Simulation summary

| crystal | symmetry | method | computed band gap E_g [eV] |
|---|---|---|---|
| F4KSc | C2/m, monoclinic | hybrid DFT (HSE06) | 8.72 |